Calculated properties

Formula  Symmetry  Functional  Static k value  experiment
siderite (FeCO3)  R-3c  r2SCAN+D4, with HSE06's ε∞  7.8  static permittivity = 6.78 (siderite, average value, mineral powder)